First-principles data

crystal & space group & functional & result \\
\hline
Sr$_2$Pd$_3$Bi$_4$ & I4/mmm, #139 & r²SCAN+rVV10 & mean Bader charge (Sr) 1.41 e; mean Bader charge (Pd) -0.64 e; mean Bader charge (Bi) -0.23 e \\
BaVAs2O8 & P21/c & r²SCAN+U & mean Bader charge (Ba) 1.73 e; mean Bader charge (V) 2.14 e; mean Bader charge (As) 2.82 e; mean Bader charge (O) -1.19 e \\
Ag$_3$Au$_3$Ga$_2$ & Cmcm, #63 & r2SCAN & mean Bader charge (Ag) 0.14 e; mean Bader charge (Au) -0.54 e; mean Bader charge (Ga) 0.60 e \\
PdPtAg$_2$ & P6$_3$/mmc, #194 & r2SCAN & mean Bader charge (Pd) -0.12 e; mean Bader charge (Pt) -0.23 e; mean Bader charge (Ag) 0.18 e \\
SrCa$_2$IrO$_5$ & Immm, #71 & r2SCAN & mean Bader charge (Sr) 1.62 e; mean Bader charge (Ca) 1.55 e; mean Bader charge (Ir) 1.73 e; mean Bader charge (O) -1.29 e \\
CsUTaS6 & P312 & r²SCAN+rVV10 & mean Bader charge (Cs) 0.87 e; mean Bader charge (U) 2.18 e; mean Bader charge (Ta) 2.23 e; mean Bader charge (S) -0.88 e \\
PbMgSn2Cl8 & P2/m & r²SCAN+rVV10 & mean Bader charge (Pb) 1.35 e; mean Bader charge (Mg) 1.74 e; mean Bader charge (Sn) 1.37 e; mean Bader charge (Cl) -0.73 e \\
CaYNi$_2$In$_4$ & Amm2, #38 & r2SCAN & mean Bader charge (Ca) 1.35 e; mean Bader charge (Y) 1.62 e; mean Bader charge (Ni) -0.85 e; mean Bader charge (In) -0.32 e \\
Ta$_2$VSi$_6$ & C222, #21 & r2SCAN & mean Bader charge (Ta) 0.92 e; mean Bader charge (V) 0.94 e; mean Bader charge (Si) -0.46 e \\
YAu$_2$Ga & P6$_3$/mmc, #194 & r2SCAN & mean Bader charge (Y) 1.84 e; mean Bader charge (Au) -1.08 e; mean Bader charge (Ga) 0.31 e \\
C11H8ClN3O & P-1 & r²SCAN+rVV10 & mean Bader charge (C) 0.38 e; mean Bader charge (H) 0.14 e; mean Bader charge (O) -1.23 e; mean Bader charge (N) -1.29 e; mean Bader charge (Cl) -0.25 e \\
ZrTa$_2$Sn & Cmcm, #63 & r2SCAN & mean Bader charge (Zr) 1.27 e; mean Bader charge (Ta) 0.14 e; mean Bader charge (Sn) -1.56 e \\
Mg$_4$Rh$_3$Ag & R-3m, #166 & r2SCAN & mean Bader charge (Mg) 1.58 e; mean Bader charge (Rh) -1.73 e; mean Bader charge (Ag) -1.12 e \\
TiZn$_{16}$ & Cmcm, #63 & r2SCAN & mean Bader charge (Ti) 1.26 e; mean Bader charge (Zn) -0.08 e \\
C40 TaSi$_2$ & - & r2SCAN & mean Bader charge (Ta) 0.95 e; mean Bader charge (Si) -0.48 e \\
Ta$_3$MnAl$_2$C & Fd-3m, #227 & r2SCAN & mean Bader charge (Ta) 0.90 e; mean Bader charge (Mn) -1.70 e; mean Bader charge (Al) 0.55 e; mean Bader charge (C) -2.08 e \\
Ba$_2$Cu$_2$Zn$_{15}$ & R-3m, #166 & r2SCAN & mean Bader charge (Ba) 1.12 e; mean Bader charge (Cu) -0.17 e; mean Bader charge (Zn) -0.13 e \\
Mn$_2$TiTe$_4$ & C2/m, #12 & r2SCAN & mean Bader charge (Mn) 0.98 e; mean Bader charge (Ti) 1.43 e; mean Bader charge (Te) -0.85 e \\
Y$_2$Ni$_4$In$_3$ & Cmce, #64 & r2SCAN & mean Bader charge (Y) 1.60 e; mean Bader charge (Ni) -0.72 e; mean Bader charge (In) -0.11 e \\
Ag$_5$S & Cmmm, #65 & r2SCAN & mean Bader charge (Ag) 0.14 e; mean Bader charge (S) -0.72 e \\
La$_2$AgTe$_4$ & P2$_1$/m, #11 & r²SCAN+rVV10 & mean Bader charge (Ag) 0.01 e; mean Bader charge (La) 1.73 e; mean Bader charge (Te) -0.87 e \\
Fe$_7$Co$_2$ & P-3m1, #164 & r2SCAN & mean Bader charge (Fe) 0.07 e; mean Bader charge (Co) -0.26 e \\
PdAu$_6$Sn & Amm2, #38 & r2SCAN & mean Bader charge (Pd) -0.06 e; mean Bader charge (Au) -0.14 e; mean Bader charge (Sn) 0.88 e \\
Y$_7$RuBr$_{12}$ & R-3, #148 & r²SCAN+rVV10 & mean Bader charge (Y) 1.77 e; mean Bader charge (Ru) -3.11 e; mean Bader charge (Br) -0.77 e \\
HfNb$_3$C$_4$ & Pm-3m, #221 & r2SCAN & mean Bader charge (Hf) 2.03 e; mean Bader charge (Nb) 1.85 e; mean Bader charge (C) -1.90 e \\
BaBi$_3$Sb & P-1, #2 & r²SCAN+rVV10 & mean Bader charge (Ba) 1.28 e; mean Bader charge (Bi) -0.21 e; mean Bader charge (Sb) -0.64 e \\
Cu$_3$Zn & Imm2, #44 & r2SCAN & mean Bader charge (Cu) -0.06 e; mean Bader charge (Zn) 0.19 e \\
C18H16N2 & P-1 & r²SCAN+rVV10 & mean Bader charge (C) 0.05 e; mean Bader charge (H) 0.05 e; mean Bader charge (N) -0.85 e \\
CsNi(SCN)$_3$ & P2$_1$/c, #14 & r2SCAN & mean Bader charge (Cs) 0.88 e; mean Bader charge (Ni) 1.17 e; mean Bader charge (C) 0.56 e; mean Bader charge (N) -1.41 e; mean Bader charge (S) 0.16 e \\
CdCN3H6I3 & Cc & r²SCAN+rVV10 & mean Bader charge (Cd) 0.83 e; mean Bader charge (C) 1.87 e; mean Bader charge (N) -1.30 e; mean Bader charge (H) 0.47 e; mean Bader charge (I) -0.53 e \\
RbCaMn$_2$I$_8$ & P-3, #147 & r²SCAN+U+rVV10 & mean Bader charge (Rb) 0.89 e; mean Bader charge (Ca) 1.51 e; mean Bader charge (Mn) 1.16 e; mean Bader charge (I) -0.59 e \\
TiRuRh$_2$ & P4/mmm, #123 & r2SCAN & mean Bader charge (Ti) 1.53 e; mean Bader charge (Ru) -0.34 e; mean Bader charge (Rh) -0.59 e \\